Ge dangling bond back-bonded to three Ge atoms near the HfO2/Ge(001) interface, 0.7 Å into the Ge from interface 2, the lower (001) face of Ge against HfO2, total charge 0, reaction: Ge• + HCl → Ge-Cl + H; LC-ωPBE (remark: one path at one site in one model; an end point may not be fully relaxed; not checked against measurements); reaction energy ΔEr with non-interacting reactants and non-interacting products: 0.64 eV